Computed values

## CaGd2O4 (space group No. 227), at 600 K
r²SCAN results
phonon frequency below which 50% of the heat is carried for a grain size of 100 nm: 64 1/cm
phonon frequency below which 90% of the heat is carried for a grain size of 100 nm: 125 1/cm

## NiAsO4 (space group I41md), at 600 K
r2SCAN+U results
κL along a: 5.2 W/(m·K)
κph ∥ b: 5.2 W/(m·K)
phonon thermal conductivity parallel to c: 11 W/(m·K)

## ordered Sr0.5Ca1.5Ge (space group No. 26), conduction electrons
r2SCAN + spin-orbit coupling results
remark: The undoped crystal's own electrons and holes change the coefficient by 10 μV/K or more up to 10¹⁸ per cm³ at 900 K, and the second set's often at heavier doping and lower temperature too. Those values hang on the gap, and on giving electrons and holes the same relaxation time. r2SCAN usually makes a gap too narrow. HSE06 gives these bands a gap of 0.81 eV
S (900 K, doping 1e+18 cm⁻³): -346 uV/K
S (900 K, doping 1e+19 cm⁻³): -361 uV/K
S (900 K, doping 1e+20 cm⁻³): -205 uV/K
S (900 K, doping 1e+21 cm⁻³): -110 uV/K

## La(CN2)Br (space group P21/m)
r²SCAN results
La root mean square displacement (1D RMSD) at 298 K: 0.081 Å
C root mean square displacement (1D RMSD) at 298 K: 0.086 Å
N root mean square displacement (1D RMSD) at 298 K: 0.096 Å
Br root mean square displacement (1D RMSD) at 298 K: 0.097 Å